Task: estimate the r²SCAN+rVV10 result for C₉H₁₆BF₄FeN₅O₃ in No. 9.
Answer: number of 2p electrons per fluorine atom in filled states 5.6 and centroid of the occupied F 2p PDOS (E_VBM = 0) -3.98 eV